{"compound": "(110)-oriented half-Heusler CoHfAs surface", "method": "r2SCAN", "ΔE_ads of undissociated N2 at the r²SCAN level [eV]": -1.53}
{"compound": "ZrInNaTeSe6", "space_group": "C2", "method": "r2SCAN+rVV10", "compression modulus [GPa]": 26}
{"compound": "YScRu2", "space_group": "Fm-3m", "method": "r2SCAN", "compression modulus [GPa]": 134}
{"compound": "Ga2Pt9Ta", "space_group": "P-3m1", "method": "r2SCAN", "total magnetic moment per atom [Bohr magnetons per atom]": 0.00}
{"compound": "AlAgCu", "space_group": "P2/m", "method": "r2SCAN", "total magnetic moment per atom [Bohr magnetons per atom]": 0.00}
{"compound": "Au2PdK2", "space_group": "Cmce", "method": "optB86b-vdW", "density [g/cc]": 7.38, "E_compound − E_competing phases [meV per atom]": 22, "density of states at the Fermi energy [per eV per atom]": 0.25}
{"compound": "SnBr2F2", "space_group": "I4/mmm", "method": "rev-vdW-DF2", "enthalpy of formation [eV atom⁻¹]": -1.55}
{"compound": "(01-12)-oriented AlBe4CuO6 surface", "space_group": "R-3m", "method": "r2SCAN+U", "specific surface energy [J m-2]": 1.41}
{"compound": "(131)-oriented Cu2NiCeLa surface", "space_group": "Cmcm", "method": "PBEsol", "specific surface energy [J m-2]": 1.07}
{"compound": "AgBiS2", "space_group": "Pnma", "method": "r2SCAN+rVV10", "density [g/cc]": 6.44, "atomization energy per atom [eV atom⁻¹]": 3.26, "expt.": "AgBiS2 (phase not stated): density 7.02 g/cm³ (300 K, X-ray density)"}
{"compound": "hafnium monosilicide", "space_group": "I4_1/amd", "method": "r2SCAN", "calculated bandgap [eV]": 0.00}
{"compound": "InAu2Ge3As", "space_group": "Pmma", "method": "r2SCAN", "remark": "with spin-orbit coupling", "E_compound − E_competing phases [meV per atom]": 102}
{"compound": "HfSc2ZnSr2Ba2O8Te2", "space_group": "I-4m2", "method": "r2SCAN", "total magnetic moment per atom [Bohr magnetons per atom]": 0.00}
{"compound": "LiGeO2F", "space_group": "Pm", "method": "r2SCAN+rVV10", "E_compound − E_competing phases [meV per atom]": 48}
{"compound": "BiMgCaI", "space_group": "P3m1", "method": "r2SCAN+rVV10", "shear elastic modulus [GPa]": 14, "E-modulus [GPa]": 37}
{"compound": "NiWB", "space_group": "Pnma", "method": "PBEsol", "shear elastic modulus [GPa]": 175, "E-modulus [GPa]": 447}